DFT results

Compound  Case  Functional  Remark  Reaction energy (each species adsorbed separately) [eV]
SiHOC(CH₃)(CHC(CH₃)(O))* → acac* + SiH* on Rh(111)  acac: acetylacetonate  optB88-vdW//rev-vdW-DF2  not checked against measurements  0.36